Computed values

We ran r2SCAN on Ti12Ga3Sn (Pmmm) and found that its Ti 3d PDOS at E_F (states/eV/Ti atom) is 1.17, its Ga 4s PDOS at E_F (states/eV/Ga atom) is 0.018, its Ga 4p PDOS at E_F (states/eV/Ga atom) is 0.26, its Sn 5s PDOS at E_F (states/eV/Sn atom) is 0.016 and its Sn 5p PDOS at E_F (states/eV/Sn atom) is 0.25.
When HfPd₆Cu₅ (#65) is calculated with r2SCAN, the Hf 5d PDOS at E_F (states/eV/Hf atom) is 0.42, the Pd 4d PDOS at E_F (states/eV/Pd atom) is 0.17 and the Cu 3d PDOS at E_F (states/eV/Cu atom) is 0.14.